Simulation summary

α-cristobalite SiO2(101) with 4.9 single silanols per nm², N atom (in CHNO; bonded to H and C, and to Si of the surface) of reacted HNCO (turned into CH2NO2 (with OH from the slab, on Si)), coverage 0.61 per nm² / HSE06 ΔSCF on r2SCAN+rVV10 geometries (remark: not checked against measurements; other products may be lower) / core-level N 1s binding-energy shift (relative to N bonded to H and C in gaseous HNCO) -1.08 eV
non-crystalline Si₃N₄ with 4.3 surface NH₂ and 4.3 surface NH per square nanometer, reaction N-H* + Hf(NMe2)4 → N-Hf(NMe2)3* + HNMe2 (Hf(NMe2)4 = tetrakis(dimethylamido)hafnium) at a full inhibitor layer of benzotriazole (bound by benzotriazole + NH2* → C6H4N3* + NH3; 3.4 per nm²), lateral cell area 1.16 nm², under 10 Pa of gas / transition-state theory on ωB97M-V//r2SCAN+rVV10 (remark: not checked against measurements; from a constrained structure, not a true saddle; its edge-sharing tetrahedra may be unusually reactive; one patch of a glass that a learned potential made; the slab has a lower form; with estimated vibrations) / log10 of the rate constant of the reaction from the adsorbed state in s⁻¹ (250 °C) -27.5
gas-phase reaction Lu(OEt)3 → Lu(OEt)2 + OEt / a collision-limit estimate on ωB97M-V//PBE0-D3(BJ) (remark: not checked against measurements) / log10 of an upper bound on the high-pressure rate constant in s⁻¹ (200 °C) -30.9 / log10 of an upper bound on the high-pressure rate constant in s⁻¹ (300 °C) -22.3 / log10 of an upper bound on the high-pressure rate constant in s⁻¹ (400 °C) -16.2
polar orthorhombic HfO₂ with Ti substituting for 9.38% of the cations, zero stress, single Hf₂₉Ti₃O₆₄ SQS, single domain, axis 1 ∥ long axis, axis 3 ∥ P (fluorite reference) / LDA (remark: not checked against measurements) / elastic constant C11 390 GPa / elastic constant C22 409 GPa / elastic constant C33 394 GPa / elastic constant C23 131 GPa / elastic constant C13 113 GPa / elastic constant C12 152 GPa
perovskite-type SrTiO₃ with 1 Zn on the Ti sublattice and 1 vacancy on the O sublattice per 8 formula units, lowest-energy config. found, stress σ = 0, s.g. P1 / r2SCAN+rVV10 (remark: not checked against measurements; its symmetry isn't settled) / largest displacement of O from its ideal site 0.24 Å
gas-phase dissociation GeCl4(NHMe2) → GeCl3(NHMe2) + Cl / PBE0-D3(BJ)//ωB97X-D3(BJ) (remark: not checked against measurements) / bond dissociation energy at 0 K 3.20 eV
two-atom system of uncharged Ga and I in free space, lowest-energy spin-unrestricted solution found / scalar-relativistic r2SCAN / expectation value of S² (0.3 Å apart) 0.00 / expectation value of S² (0.35 Å apart) 0.00 / expectation value of S² (0.4 Å apart) 2.00 / expectation value of S² (0.45 Å apart) 6.01 / expectation value of S² (0.5 Å apart) 6.00 / expectation value of S² (0.6 Å apart) 1.01
gas-phase dissociative ionization e⁻ + TeHMe → TeMe + H⁺ + 2 e⁻ / ωB97M-V//ωB97X-D3(BJ) (remark: not checked against measurements) / thermochemical threshold energy at 0 K 16.10 eV
zinc-blende SiGe, silicon vacancy paired with a carbon atom occupying a silicon lattice site, an ordered alloy, charge -1, spin 1/2, about Cs symmetry, nucleus: Ge with 3 Si at 2.41 to 2.44 Å, with the most spin, mean of 2 alike / PBEsol on HSE06 geometries (remark: the ground state is unsure; may be spin-contaminated) / net spin on the atom (in its Voronoi cell) 0.170 electrons
Ta(HBr)(NH)Br* → Ta(NH)Br* + HBr* on the N-terminated ε-TaN(101̄1) surface / rev-vdW-DF2 (remark: this method missed its lab check; the saddle is mainly another motion than the bond's breaking; further bonds break past the saddle) / activation barrier from the adsorbed reactant 0.41 eV
amorphous Ta₂O₅ with a surface OH concentration of 4.7 per nm², reaction O-Hf(C5H5)(NMe2)2* + H2O → O-Hf(C5H5)(NMe2)(OH)* + HNMe2 (co-reactant's ligand exchange; following O-H* + HfCp(NMe2)3 → O-Hf(C5H5)(NMe2)2* + HNMe2; the grafted Hf is bonded to one O of the surface), periodic surface cell, 1.27 nm² / HSE06-D3(BJ)//r2SCAN+rVV10 (remark: r2SCAN+rVV10 missed its lab check on barriers; a higher saddle may lie on the way; a lower path may exist; one patch of a glass that a learned potential made; other bonds change too; the barrier may be largely the molecule's release from another site) / reverse barrier (from the adsorbed products) 0.96 eV / overall barrier (largest rise from any state to a later one, desorption included) 1.24 eV
α-Al₂O₃(0001) (hydroxylated, bridging OH: 15.3 nm⁻²), band of the O-H stretch of OH bonded to two Al (the lower in wavenumber of 2 such; one mode per cell) at the reacting site before the step O-H* + SiMe3(NMe2) → O-SiMe3* + HNMe2, supercell cross-section 1.4 nm² / r2SCAN+rVV10 (remark: not checked against measurements) / infrared intensity (per cell, field normal to the surface) 7.1 km/mol
transition state of the gas-phase abstraction WH2Cp2 + Cl → WHCp2 + HCl, on the S = 1/2 spin surface / ωB97X-D3(BJ) / magnitude of the imaginary frequency 739 cm-1 / W-Cl distance (additional bond between the two reactants) 3.24 Å / W-Cl Mayer bond order (additional bond between the two reactants) 0.33 / total Hirshfeld charge on the first reactant's atoms 0.35 e / net spin population on the first reactant's atoms 0.79
gas-phase ion-pair formation e⁻ + Zn(allyl)2 → Zn(allyl)⁺ + allyl⁻ + e⁻ / B2GP-PLYP-D3(BJ)//ωB97X-D3(BJ) (remark: not checked against measurements) / thermochemical threshold energy at 0 K 8.76 eV
amorphous 5:1:3 indium-gallium-zinc oxide, In atom (bonded to 6 O; 3.88 Å from the defect) at interstitial H (charge -1; as a hydroxyl; nearest metals Zn at 2.6 Å, In at 2.6 Å, Zn at 3.0 Å, In at 3.0 Å and In at 3.2 Å) / LAK on r2SCAN geometries (remark: such values missed their lab check, which had only other elements; a learned potential made the glass; it may ionize in a larger cell; metals trap two of the electrons, and in HSE06 such forms are almost never as stable as charge +1; includes a lasting rearrangement of the glass) / quadrupole coupling C_Q of ¹¹⁵In -226 MHz
the gas-phase ion-pair formation e⁻ + SnEt2Cl → SnEtCl⁻ + C2H5⁺ + e⁻ / ωB97M-V//ωB97X-D3(BJ) (remark: not checked against measurements) / thermochemical threshold energy at 0 K 8.01 eV